crystal & case & functional & remark & mean energy of the majority-spin Ge p level in the conduction band (above the valence band edge) [eV] & bottom of the majority-spin Ge p level in the conduction band (above the valence band edge) [eV] & top of the majority-spin Ge p level in the conduction band (above the valence band edge) [eV] & filling of the majority-spin Ge p level in the conduction band [%] & share on Ge of the majority-spin Ge p level in the conduction band [%] \\
\hline
AlN (P63mc) with Ge on 6.25% of the Al sites (3.0×10²¹ cm⁻³) & periodic array of neutral dopants, at the undoped r2SCAN lattice, no spin-orbit coupling & HSE06 on r2SCAN geometries & not checked against measurements; its carriers are neither clearly free nor bound & 6.47 & 6.08 & 6.58 & 0.0 & 28 \\